Computed values

rev-vdW-DF2 gives MgCd4S5 (R3m) a harmonic mean of the directional hole effective masses of 0.367 m0.

r²SCAN predicts that Pb3CdSe2Te2 (R3m, no. 160) has a harmonic mean of the directional hole effective masses of 0.296 m0.

r²SCAN predicts that PbAg2SiSTe3 (Cm) has a harmonic mean of the directional hole effective masses of 0.436 m0.

AK13 predicts that Ba2Cu2O3 (C2/m, no. 12) (remark: doubtful) has a harmonic mean of the directional hole effective masses of 3.887 m0.

TASK predicts that Mg4SSe2Te (Pmm2, no. 25) (remark: doubtful) has a harmonic mean of the directional hole effective masses of 0.740 m0.

PBEsol predicts that LiCa2NTe (P4/mmm, no. 123) (remark: doubtful: the gap is so narrow that the bands may be inverted) has a harmonic mean of the directional hole effective masses of 0.303 m0.

PBEsol gives Mg2CdZn2O5 (R3m, no. 160) a harmonic mean of the directional hole effective masses of 1.026 m0, a G_H of 35.54 GPa, an aggregate Young's modulus Y (VRH) of 97.25 GPa, a stiffness matrix element C11 of 172.3 GPa and a stiffness matrix element C12 of 103.0 GPa.

r²SCAN gives CaCu2SiTe4 (I-42m) a harmonic mean of the directional hole effective masses of 0.518 m0.

r²SCAN predicts that AlPSe4 (I-4) (remark: doubtful) has a harmonic mean of the directional hole effective masses of 0.837 m0.

PBEsol predicts that Ba4BiTaO8 (Cmmm, no. 65) (remark: doubtful) has a harmonic mean of the directional hole effective masses of 0.649 m0.

LAK gives RbYO2 (P63/mmc) (remark: doubtful) a harmonic mean of the directional hole effective masses of 1.629 m0.

r²SCAN predicts that Na2CdCl2Br2 (I4/mmm, no. 139) has a harmonic mean of the directional hole effective masses of 1.580 m0.